BEEF-vdW on rescaled rev-vdW-DF2 geometries predicts that P in place of one Ni atom in the top plane of the ferromagnetic Ni(100) surface (remark: the same calculation in rev-vdW-DF2 missed its lab check on pure metals) has a substitution energy ΔE_sub (P source: PH3 gas minus 3/2 H2, Ni sink: bulk ferromagnetic Ni) of -1.89 eV and an E_segr from a like site at 5.2 Å depth to this site (negative if exothermic) of -0.84 eV.
r²SCAN+rVV10 gives W(CO)6 on α-quartz SiO2(0001) with 9.7 geminal silanols per nm² (coverage 0.70 per nm², intact) a shortest nonbonded W···O distance between adsorbate W and surface O of 3.88 Å.
transition-state theory on HSE06-D3(BJ)//r²SCAN+rVV10 gives the reaction O-H* + MoF6 → O-MoF5* + HF (with that O pulled off the surface in the product's settled form) on amorphous TiO2 with 4.1 OH per 100 Å² of surface (1.46 nm² cell, gas at 10 Pa) (remark: not checked against measurements; one patch of a glass that a learned potential made; with estimated vibrations) a −kB d ln k_des/d(1/T) of the gaseous product at 250 °C of 0.30 eV and a log10 k_des (k_des in s⁻¹) for the gaseous product at 250 °C of 12.7.
PBEsol ΔSCF on r²SCAN+rVV10 geometries predicts that a surface Ir atom (bonded to 9 Ir, and to B of the adsorbate; 0.1 Å above the adsorbate-free surface's top heavy atom; one of 2 alike) beside the adsorbed product of the step BCl3 → BCl2* + Cl* on adsorbate-free Ir(111) (coverage 0.98 per nm²) (remark: its lab check passed, but had no case like this; the product may have lower forms) has an Ir 4f7/2 core-level binding energy (CLBE, Fermi-level reference, aligned to one measured peak) of 60.31 eV and an Ir 4f7/2 core-level shift with respect to the substrate line of -0.50 eV.
DFT-r2SCAN predicts that an O atom (bonded to 1 In and 3 Zn; 2.90 Å from the defect) at an O vacancy holding one H (charge -1; as H on metal; the missing O was bonded to 1 In, 1 Ga and 1 Zn; nearest metals Ga at 1.7 Å, Zn at 1.9 Å, Zn at 2.9 Å, In at 3.2 Å and In at 3.6 Å) in low-density amorphous InGaZnO4 (5.24 g/cm³) (remark: such values missed their lab check; a learned potential made the glass; it may ionize in a larger cell; metals trap two of the electrons, and in HSE06 such forms are almost never as stable as charge +1) has a NQCC C_Q for ¹⁷O of 2.69 MHz and an asymmetry parameter η of the electric field gradient tensor of 0.63.
DFT-HSE06 gives a Ga dangling bond (backed by three N) with Si in place of the Ga near the interface of SiO2 on the polar faces of Al0.25Ga0.75N (0.6 Å into the Al0.25Ga0.75N from interface 1, the metal face, (0001), of Al0.25Ga0.75N against SiO2) (remark: one site in one model; the defect moves or rebonds away from this site) a net spin moment of the cell at charge -1 of 1 μB, a Si–N bond length, the shortest bond of the Si atom, in charge state -1 of 1.71 Å, an intrinsic atomic orbital charge, Si atom, q = -1 of 1.10 e and a max. Hirshfeld spin per atom (Si, q = -1) of 0.58 μB.
RPBE//rev-vdW-DF2 predicts that CoH(tmeda)Cl adsorbed on Al/Co-terminated CoAl(110) (tmeda: tetramethylethylenediamine) (remark: the same calculation in rev-vdW-DF2 missed its lab check; the program warned about an electronic state; some starts fell apart, so it may be short-lived) has a formation energy (reference states: Co(s), CH4(g), NH3(g), HCl(g), H2(g)) of 6.08 eV.
RPBE//rev-vdW-DF2 predicts that the reaction cyclo[CH2CH2CH2CH2CH]* → cyclo[CH2CH2CH2CHCH]* + H* on Si-terminated ZrSi2(021) (axes c < a < b) has an intrinsic activation energy of the surface step, from the adsorbed reactant of 1.64 eV.
RPBE//rev-vdW-DF2 gives SiHBr2 adsorbed on Mo(110) (remark: the same calculation in rev-vdW-DF2 missed its lab check; some starts fell apart, so it may be short-lived) a formation energy w.r.t. HBr(g) + SiH4(g) + H2(g) of -2.45 eV.
HSE06 on r²SCAN geometries gives an O atom (bonded to 3 In and 1 Ga; 3.33 Å from the defect) at an O vacancy holding one H (charge +1; as H on metal; the missing O was bonded to 3 In and 1 Ga; nearest metals In at 1.9 Å, In at 2.2 Å, In at 2.6 Å, Ga at 2.7 Å and In at 3.8 Å) in amorphous In-Ga-Zn oxide (In:Ga:Zn = 3:2:1) (remark: such values missed their lab check; a learned potential made the glass) a NQCC C_Q for ¹⁷O of 2.00 MHz.
r²SCAN+rVV10 predicts that the reaction Hf(NMe2)4 → C8H23HfN4* + H* (by C-H scission; Hf(NMe2)4 = tetrakis(dimethylamido)hafnium) at a full inhibitor layer of (dimethylamino)trimethylsilane (bound by SiMe3(NMe2) → SiC5H14N* + ½ H2; 2.0 per nm²) on clean tungsten (110) surface (1.48 nm² cell) (remark: not checked against measurements; the inhibitors move aside, over an unknown barrier) has an adsorbed-product state energy with respect to the isolated reactants of -0.45 eV.
RPBE-D3//r²SCAN+rVV10 predicts that atomic F adsorbed on bare tetragonal SrTiO3(001), SrO-ended (coverage 0.83 per nm²) (remark: not checked against measurements; the real surface's reconstruction is left out) has an adsorption energy, defined as E(adsorbate/surface) − E(surface) − E(free adsorbate) of -3.25 eV and an adsorption energy referenced to half a gas-phase F2 molecule of -2.27 eV.
DFT-r2SCAN predicts that Ta diffusion via vacancies in nickel monoaluminide (NiAl) (space group No. 221) (on Al's site, paired with a vacancy of Al) (remark: this method missed its lab check; an upper bound) has an Ea for diffusion at constant cv of 1.81 eV.
HSE06 (partly with r²SCAN force constants) + T-matrix gives Mn on C's site in C (space group Fd-3m) (charge +1, 2 unpaired electrons) (remark: not checked against measurements; leaves out scattering by the defect's spin or reorientation; from a small supercell, whose images affect the defect strongly) a phonon-scattering resonance frequency f_res of 6.6 THz.
DD-PBE0 on HSE06 geometries predicts that the N–O complex (N_C–O_i) in 4H-silicon carbide (4H polytype, charge 0, spin 1/2, on the quasi-cubic site of C, about Cs symmetry, nucleus: Si with 1 N at 1.81 Å and 3 C at 1.87 Å, 2.73 Å from the atom with the most spin) (remark: this charge is never the stable one) has a net spin within the atom's Voronoi cell of 0.059 electrons.
r²SCAN+rVV10 predicts that acetylacetone (enol) adsorbed on bare GaAs(110) (coverage 0.74 per nm², intact) (remark: this method missed its lab check) has an adsorption energy, defined as E(adsorbate/surface) − E(surface) − E(free adsorbate) of -1.09 eV.